First-principles data

Crystal; System; Theory; Remark; Result
gas-phase reaction GeMe3(OSiMe3) → GeMe3 + OSiMe3; -; a collision-limit estimate on CCSD(T)//PBE0-D3(BJ); not checked against measurements; "log10 of an upper bound on the high-pressure rate constant in s⁻¹ (200 °C) -33.1; log10 of an upper bound on the high-pressure rate constant in s⁻¹ (300 °C) -23.9; log10 of an upper bound on the high-pressure rate constant in s⁻¹ (400 °C) -17.4"
hydrogen transfer from HfHN* to the Hf/N-terminated HfN(100) surface to give HfN* and H*; -; RPBE//rev-vdW-DF2; "this method puts whole depositions too far uphill; the program warned about an electronic state"; reaction energy (each species adsorbed separately) 0.40 eV
(100) HfF4 surface; reaction Hf(OCH3)* + 3 F* → Hf vacancy + HfF3(OCH3)(g) at a top Hf atom (originally bonded to 6 F), 1.52 nm² supercell; r2SCAN+rVV10; not checked against measurements; desorption energy of the etch product 4.05 eV
gas-phase reaction WO2I2 → WO2I + I; -; ωB97M(2)//PBE0-D3(BJ); not checked against measurements; reaction enthalpy at 298 K 318.8 kJ/mol
P-substituted 3C-SiC (F-43m) at a doping level of 3.0×10²¹ atoms/cm³ (6.25% of C lattice positions); neutral dopants on a regular lattice, r2SCAN cell of the dopant-free crystal, SOC off; TASK on r2SCAN geometries; not checked against measurements; "shift of the valence band edge on doping (aligned at the host's cores) 0.019 eV; spectral weight kept by the valence band edge 94 %; share of the valence band edge on P 9.9 %; shift of the conduction band edge on doping (aligned at the host's cores) -0.266 eV; spectral weight kept by the conduction band edge 99 %; share of the conduction band edge on P 5.6 %"
monoclinic hafnium dioxide; substitutional Rh impurity at the Hf site, net magnetization 2 μB (q = +1), 1 μB (q = 0); HISS; "the spin is unsure; such values missed their lab check"; "vertical emission energy if radiative (electron capture at charge +1) 4.53 eV; vertical photoionization energy (electron release from charge 0) 6.37 eV"
pyrrole adsorbed on Mo(110), with half a layer of O in threefold hollows (2×1); molecular adsorption, coverage 0.89 nm⁻²; r2SCAN+rVV10; -; "shortest bond from adsorbate C to surface Mo 2.78 Å; shortest hydrogen bond (N-H···O, from the adsorbate's H to the acceptor) 2.22 Å; largest change in C-C bond length on adsorption 0.027 Å; largest change in C-N bond length on adsorption 0.014 Å"
one Ni atom on free-standing pristine monolayer h-BN, at 2% biaxial tension; at the transition state for passing through; r2SCAN+rVV10; -; "distance from the sheet's mid-plane 0.34 Å; Bader charge of Ni 0.18 e; Hirshfeld moment of Ni 0.00 μB; net spin moment 0 μB; shortest Ni-B distance 1.78 Å; shortest Ni-N distance 1.79 Å"